Simulation summary

Crystal & Space group & System & Theory & E$_{vac}$ − E$_{CBM}$ [eV] \\
\hline
beta-LaSc3(BO3)4 & R32 & (10-11) surface, ending in O over O and Sc, from the bulk band edges & hybrid DFT (HSE06) & 1.40 \\
AlLiCl$_{4}$ (001) surface & P2$_{1}$/c & outermost layer 2 Cl, subsurface Li, from the bulk band edges & hybrid DFT (HSE06) & 1.83 \\
calcite-type FeBO$_{3}$ (10$\bar{1}$4) surface & - & outermost layer O, subsurface FeBO, from the bulk band edges & hybrid DFT (HSE06) & 4.91 \\
La$_{2}$Se$_{2}$S (100) surface & Cmc2$_{1}$ & outermost layer La$_{2}$Se$_{2}$S, subsurface La$_{2}$Se$_{2}$S, from the bulk band edges & r2SCAN+rVV10 & 3.01 \\
Al$_{2}$Si$_{2}$O$_{7}$ (001) surface & C2/c & outermost layer Al, subsurface 2 O, from the bulk band edges & hybrid DFT (HSE06) & 0.62 \\
CrYbO$_{3}$ orthochromite (001) surface & - & outermost layer 2 O, subsurface O, from the bulk band edges & DFT (r2SCAN) & 4.58 \\
Rb2CoCl4 & Pnma & (101) surface, ending in 2 Cl over Rb, from the bulk band edges & hybrid DFT (HSE06) & 2.31 \\
ordered Hf$_{0.5}$Zr$_{0.5}$O$_{2}$ (010) surface & P2$_{1}$/c & outermost layer 2 O, subsurface HfZr, from the bulk band edges & hybrid DFT (HSE06) & 3.24 \\
marcasite-type RuSb$_{2}$ (001) surface & - & outermost layer RuSb$_{2}$, subsurface RuSb$_{2}$, from the bulk band edges & DFT (r2SCAN) & 4.27 \\
CuSrO$_{2}$ (010) surface & Cmcm & outermost layer O, subsurface Sr, from the bulk band edges & hybrid DFT (HSE06) & 0.85 \\
Cs(C2HO4)(C2H2O4)·2H2O & P-1 & (100) surface, ending in H (out of CsH2) over HO, from the bulk band edges & r2SCAN+rVV10 & 2.78 \\
CaB$_{3}$O$_{6}$H (110) surface & Pna2$_{1}$ & outermost layer H, subsurface O and H, from the bulk band edges & hybrid DFT (HSE06) & 0.70 \\